Computed values

BiGe2ScTe5 (P3m1, no. 156), -3% equibiaxial strain in (0001), other strain components zero; vdW-DF-C09; calculated Eg 0.4 eV
HfSnO4 (Pmn21), +1% uniaxial strain along [001]; PBEsol; calculated Eg 2.3 eV
Cd4MgTe7Zn2 (Imm2, no. 44), uniaxially strained by -1% along [100]; PBEsol; calculated Eg 0.9 eV
ScSi2 (I4/mmm, no. 139); PBEsol; calculated Eg 0.0 eV
Cu3Mg2O6Sb (R-3c, no. 167); LDA; calculated Eg 1.2 eV
CFI3 (Pnma, no. 62), P = 4.5 GPa; HSE06+D3(BJ); calculated Eg 2.5 eV
AgS8Sc5 (F-43m, no. 216), +1% equibiaxial strain in (111), other strain components zero; revPBE0; calculated Eg 3.2 eV
MoNbS4 (P-3m1, no. 164); PBEsol; calculated Eg 0.0 eV
CaPb2Te3 (Immm, no. 71), ε = +1% along [010], all other strain components zero; r2SCAN; calculated Eg 1.4 eV
CaCdOS (P63mc, no. 186), uniaxially strained by +1.5% along [0001]; WC; calculated Eg 1.5 eV
Bi2ClS4Sc (C2/m, no. 12); HSE06; calculated Eg 2.6 eV
FeMnPtTi (Pmmm, no. 47), uniaxially strained by +2.4% along [001]; PBEsol; calculated Eg 0.0 eV